The reaction In (adatom) + Al (top layer) → In (top layer) + Al (adatom) (an adatom's exchange into the top layer) on clean AlN(11-20) (1.07 nm² cell) was studied in r2SCAN+rVV10 (remark: not checked against measurements), where its ΔrE equals 3.27 eV and its reaction energy for forming the product at the most favourable site found equals 2.83 eV.